Simulation summary

A (001) film of LiTiO2 (about 8 Å thick) was studied in DFT-PBEsol, where its density of states within about 0.2 eV of the Fermi level equals 0.235 states/eV per atom.

the (11$\bar{2}$0) LiMoC$_2$ surface in R$\bar{3}$m, rhombohedral (7.7 Å film) was studied in DFT-PBEsol, where its density of states within about 0.2 eV of the Fermi level equals 0.269 states/eV per atom.

Within WC, the (111) AuCu3-type MgPd$_3$ surface (9.0 Å film) is found to have a density of states within about 0.2 eV of the Fermi level of 0.911 states/eV per atom.

the (100) TiSi2-type TiGe$_2$ surface (5.1 Å film) was studied in PW91, where its density of states within about 0.2 eV of the Fermi level equals 0.504 states/eV per atom.

Within PBE+D3(BJ), a sheet of NbBiCl in P3m1 (2 layers) is found to have a density of states within about 0.2 eV of the Fermi level of 0.550 states/eV per atom.

the (001) rock-salt HfN surface in Fm$\bar{3}$m, cubic (18.2 Å film) was studied in DFT-PBE, where its density of states within about 0.2 eV of the Fermi level equals 0.307 states/eV per atom.

Within DFT-r2SCAN, the (100) CoPdNiSi$_6$ surface in Imm2, orthorhombic (5.7 Å film) (remark: doubtful) is found to have a density of states within about 0.2 eV of the Fermi level of 0.494 states/eV per atom.

A (001) surface slab of AuCuFe$_2$Bi$_2$ (about 8 Å thick, with Sb for the outermost Bi) was studied in DFT-PBEsol, where its density of states within about 0.2 eV of the Fermi level equals 1.169 states/eV per atom, its spin polarisation near the Fermi level equals -74.36 % and its largest spin moment on one atom equals 2.779 μB.

The (100) surface of LaIrGe3 in I4mm (8.9 Å film) was studied in revPBE, where its density of states within about 0.2 eV of the Fermi level equals 0.442 states/eV per atom.

the (101) tetragonal WSi$_2$ surface (14.9 Å film) was studied in DFT-PBEsol, where its density of states within about 0.2 eV of the Fermi level equals 0.379 states/eV per atom.

Within DFT-PBEsol, the (001) rock-salt InP surface in Fm$\bar{3}$m, cubic (8.2 Å film) is found to have a density of states within about 0.2 eV of the Fermi level of 0.569 states/eV per atom.

Within optB88-vdW, a freestanding sheet of ZrSnS$_2$Se$_2$ in Pm, monoclinic (2 layers) is found to have a density of states within about 0.2 eV of the Fermi level of 0.178 states/eV per atom.